Compound & Space group & Functional & Average distance from Ni to its 11 nearest neighbors [angstrom] \\
\hline
Mn$_4$FeNi$_3$Ge$_4$ & Imm2, No. 44 & PBEsol & 2.547 \\
Fe$_4$CoNi$_3$Pt$_4$ & Imm2, No. 44 & r²SCAN & 2.606 \\